Simulation summary

compound	space group	method	formation energy from the elements [eV per atom]
SrTl₇	Fm3̄m	PBEsol	-0.1
dysprosium oxysulfate (Dy₂O₂(SO₄))	C2/c	r²SCAN	-3.0